DFT results

We ran r²SCAN+rVV10 on a hexagonal Os (0001)/tetragonal AlInAs2 (100) [zincblende (110)] stack, lattice match 2 and found that its shortest interatomic distance across the interface is 2.42 Å and its potential step due to the interface dipole is 0.538 eV.
When Fm-3m Al(111) on Cm B4C(010) is calculated with r²SCAN+rVV10, the shortest interatomic distance across the interface is 1.99 Å and the potential step due to the interface dipole is 0.0119 eV.
When a cubic Pd3Sn (100)/cubic RbF (100) stack is calculated with r²SCAN+rVV10, the shortest interatomic distance across the interface is 2.73 Å and the potential step due to the interface dipole is 2.03 eV.
When a cubic MgPd (110)/tetragonal GeO2 (110) stack is calculated with r²SCAN+rVV10, the shortest interatomic distance across the interface is 2.18 Å and the potential step due to the interface dipole is -1.45 eV.